Simulation summary

According to GGA-PBE, Si3Ge3N8 (#6) has a Ge3N4–Si3N4 mixing energy (P63/m endmembers as reference) of 15.38 meV/atom. At the SCAN level, Si5GeN8 (#6) (remark: doubtful: it includes the strain energy of another functional's geometry) shows a Ge3N4–Si3N4 mixing energy (P63/m endmembers as reference) of 10.79 meV/atom.